DFT results

crystal  space group  system  method  remark  result
YIn2N3  Immm  on the lattice of YSc2N3  WC  -  computed band gap 0.8 eV
K2TaSbO6  Fm-3m  -  AM05  -  shear modulus (Hill average) 122.0 GPa; Young's modulus (Hill average) 295.0 GPa; Poisson's ratio (Hill average) 0.209; longitudinal speed of sound in a polycrystal 7.331 km/s; transverse speed of sound in a polycrystal 4.444 km/s
CoCu  P-6m2  -0.8% biaxial strain in the (11-20) plane  r2SCAN  -  magnetic moment 0.9 μB/atom
HgZnSSe  R3m  at 4 GPa  Stillinger-Weber (force field)  -  volume 22 Å³/atom
ZnHgTe2  P-4m2  +1.5% biaxial strain in the (001) plane, other dimensions held  Stillinger-Weber (force field)  -  energy relative to the unstrained cell 4.629 meV/atom; mean in-plane stress, positive in tension 1.550 GPa
Li2Be2GeS  P4mm  -  RPBE  doubtful  mean electronic relative permittivity 9.344
PbFCl-type BaFCl  -  -  PBEsol+D3  -  electron effective mass 0.58 m_e
Mg2Bi  I4/mmm  -  PBE  -  formation energy 0.0 eV/atom
Pt2Pd  P-3m1  -  PBEsol  -  density of states within about 0.2 eV of the Fermi level 1.798 states/eV per atom; mean Fermi velocity 3.596 10⁵ m/s
CuCrTe2  P-3m1  -  PET-OMat-S (machine-learned potential)  -  elastic constant C44 14.80 GPa; Poisson's ratio (Hill average) 0.390; longitudinal speed of sound in a polycrystal 3.475 km/s; transverse speed of sound in a polycrystal 1.477 km/s; elastic Debye temperature 178.6 K
ZrMoTe4  P-6m2  -  r2SCAN  -  density of states within about 0.2 eV of the Fermi level 0.208 states/eV per atom
Pt3SSe5  P3m1  -  rev-vdW-DF2  -  volume 20 Å³/atom